Calculations on tetragonal CaPt<sub>4</sub>Ge<sub>2</sub> in P4<sub>2</sub>/mnm, no. 136 with GGA-PBEsol yield a bulk modulus of 173 GPa.
Calculations on a Hf-for-Ta substitution (site 2 of 2) in monoclinic Ta<sub>2</sub>NbWSi<sub>8</sub> in P2/m, no. 10 (1 in 8) with OFR2 (remark: doubtful) yield a density of states within about 0.4 eV of the Fermi level of 0.261 states/eV per atom.